Simulation summary

single Cr atom on unsupported pristine trigonal-prismatic (1H) monolayer WSe2 at 4% equibiaxial tensile strain by r2SCAN+rVV10 (remark: not checked against measurements; the top is a crossing of two electronic states) → barrier to pass through the sheet from where it lands 0.87 eV, barrier to pass through the sheet from its deepest site 1.02 eV
rhombohedral LaAlO3 in R-3c, Ca on La's site next to interstitial H, charge 0, C1 symmetry by HSE06 at r2SCAN's lattice → bond length H-O (at the defect) 0.982 Å, distance H···O (to the nearest acceptor that the defect's H faces) 1.697 Å